{"formula": "gaseous Al(OAc)2", "case": "name: bis(acetato)aluminium", "xc": "ωB97M-V//ωB97X-D3(BJ)", "Al 3s AO contribution to the excess-electron MO (rearranged anion) [%]": 57, "Al 3p AO contribution to the excess-electron MO (rearranged anion) [%]": 26, "O 2p AO contribution to the excess-electron MO (rearranged anion) [%]": 8, "square root of the mean-square radius of the rearranged anion's excess-electron orbital [Å]": 1.9}